First-principles data

Compound & Symmetry & Case & Theory & Remark & Result & measured \\
\hline
Cs2H5N & Cm & - & GGA-PBEsol & - & average ε_∞ 2.961; n_avg (long-wavelength limit, mean over directions) 1.721 & - \\
(100) Co2SnZr2 surface & Cmmm & 3.9-Å-thick slab & v2-sregTM & - & density of states N(E) averaged over approximately E_F ± 0.2 eV 0.945 states/eV per atom & - \\
Au3Cr & I4/mmm & neutral Au monovacancy (V_Au) (site 2 of 2), supercell of 32 atoms & r²SCAN & - & density of states N(E) averaged over approximately E_F ± 0.4 eV 0.285 states/eV per atom; total magnetic moment per cell 0.000 μB; largest on-site spin moment 3.936 μB & - \\
AlCCe3 & Pm-3m & Sn atom occupying an Al lattice site (Sn_Al), 1/8 substitution & GGA-PBEsol & - & length of lattice vector a 4.860 Å; average distance from the dopant site to its 12 nearest neighbors 3.463 Å; atomic volume change ΔΩ/Ω_0 0.374 % & - \\
(101) La2O2Sn3Y4 surface & I4/mmm & 4.6-Å-thick slab & HSE & - & density of states N(E) averaged over approximately E_F ± 0.2 eV 0.688 states/eV per atom & - \\
Pt2Si3Ti3 & Cmcm & Nb atom occupying a Ti lattice site (Nb_Ti) (15-fold site), 1/18 substitution & GGA-PBEsol & - & energy of substitution 0.3 eV & - \\
Y3Sb2S & P-3m1 & (10-10) surface, 14.4 Å film & r2SCAN+rVV10 & - & WF 3.5 eV & - \\
CoFeNi3 & Cm & - & r²SCAN & - & volume per atom 11 Å^3/atom & - \\
(11-20) CMgTi2 surface & R3m & 7.7-Å-thick slab & LDA & - & WF 3.4 eV & - \\
(100) CaCr2O8Sr surface & I-4m2 & 7.4-Å-thick slab & HSE & - & ⟨d_NN⟩ 1.756 Å; slab thickness between the outermost nuclei 6.413 Å; minimum interatomic distance 1.586 Å & - \\
Ba7OSb4 & C2/m & - & GGA-PBEsol & - & lowest zone-center optical phonon frequency (negative if imaginary) -114.5 cm^-1 & - \\
Co3Rh2NiAl6 & Immm & - & r²SCAN & doubtful: it includes the strain energy of another functional's geometry & formation energy referenced to the Immm phases of Rh5NiAl6 and Co5NiAl6 27.59 meV atom⁻¹ & - \\
(10-10) InNTi2 MAX phase surface & - & 5.3-Å-thick slab & HISS & - & calculated band-gap energy 0.0 eV & bulk InNTi2 (Cr2AlC type, P63/mmc): band gap 0 eV (a metal, no gap) \\
CrFrSe2 & R-3m & - & GGA-PBEsol & - & calculated band-gap energy 0.8 eV & - \\
(001) VW2 surface & I4/mmm & 9.2-Å-thick slab & GGA-PBEsol & - & WF 4.4 eV & - \\
(010) IrNi5 surface & Amm2 & 5.1-Å-thick slab & GGA-PBEsol & - & γ_surf 2.8 J/m² & - \\